First-principles data

PBE0-D3(BJ) gives the gas-phase reaction AlMeCl2 → AlMeCl + Cl an Al-L bond length in the reactant (L = leaving ligand, bound through Cl) of 2.090 Å, a sum of Wiberg-Mayer bond orders to the leaving ligand of 0.95, a relaxed force constant of the dissociating bond of 259 N/m, a total Bader charge of the departing ligand in the reactant complex of -0.82 e and an electronic dissociation energy to unrelaxed fragments of 493 kJ mol⁻¹. PBE0-D3(BJ) predicts that the gas-phase reaction AlCl2Br → AlClBr + Cl has an Al-L bond length in the reactant (L = leaving ligand, bound through Cl) of 2.070 Å, a sum of Wiberg-Mayer bond orders to the leaving ligand of 0.96, a relaxed force constant of the dissociating bond of 280 N/m, a total Bader charge of the departing ligand in the reactant complex of -0.80 e and an electronic dissociation energy to unrelaxed fragments of 472 kJ mol⁻¹. PBE0-D3(BJ) gives the gas-phase reaction AlCl2(OiPr) → AlCl(OiPr) + Cl an Al-L bond length in the reactant (L = leaving ligand, bound through Cl) of 2.083 Å, a sum of Wiberg-Mayer bond orders to the leaving ligand of 0.93, a relaxed force constant of the dissociating bond of 265 N/m, a total Bader charge of the departing ligand in the reactant complex of -0.82 e and an electronic dissociation energy to unrelaxed fragments of 486 kJ mol⁻¹. PBE0-D3(BJ) gives the gas-phase reaction Al(SiH3)Cl2 → Al(SiH3)Cl + Cl an Al-L bond length in the reactant (L = leaving ligand, bound through Cl) of 2.091 Å, a sum of Wiberg-Mayer bond orders to the leaving ligand of 0.96, a relaxed force constant of the dissociating bond of 256 N/m, a total Bader charge of the departing ligand in the reactant complex of -0.82 e and an electronic dissociation energy to unrelaxed fragments of 483 kJ mol⁻¹. PBE0-D3(BJ) predicts that the gas-phase reaction AlEt2Cl → AlEt2 + Cl has an Al-L bond length in the reactant (L = leaving ligand, bound through Cl) of 2.116 Å, a sum of Wiberg-Mayer bond orders to the leaving ligand of 0.94, a relaxed force constant of the dissociating bond of 231 N/m, a total Bader charge of the departing ligand in the reactant complex of -0.83 e and an electronic dissociation energy to unrelaxed fragments of 511 kJ mol⁻¹.